Calculated properties

| crystal | case | theory | remark | bond length O-Hf [Å] | bond length O-Ta (to the adsorbate) [Å] | hydrogen-bond length from H to its acceptor (accepted from O) [Å] |
|---|---|---|---|---|---|---|
| surface-hydroxylated m-HfO2(-111) (2.3 OH_t and 2.3 OH_br per nm²) | surface O atom (bonded to Hf, and to Ta of the adsorbate; accepting an H bond from O; level with the adsorbate-free surface's top heavy atom) beside the adsorbed product of the step O-Ta(NtBu)(NEt2)2* + H2O → O-Ta(NtBu)(NEt2)(OH)* + HNEt2 (earlier: Ta(NtBu)(NEt2)3 binds at O-H and loses NEt2 as HNEt2), coverage 0.76 per nm² | r²SCAN+rVV10 | the product may have lower forms | 2.10 | 1.85 | 2.06 |